Simulation summary

Q: What does PBEsol ΔSCF on r2SCAN+rVV10 geometries give for a surface Rh atom (bonded to 9 Rh, and to 2 C of the adsorbate; 0.2 Å above the adsorbate-free surface's top heavy atom; one of 2 alike) beside intact adsorbed thiophene on adsorbate-free Rh (111) facet (adsorbed at an areal density of 1.01/nm²) (remark: its lab check passed, but had no case like this; at best metastable, as a reacted form is lower)?
A: The core-level Rh 3d5/2 binding energy (from the Fermi level, calibrated to one measured line) is 307.22 eV and the core-level Rh 3d5/2 binding-energy shift (relative to the substrate's own line) is 0.01 eV.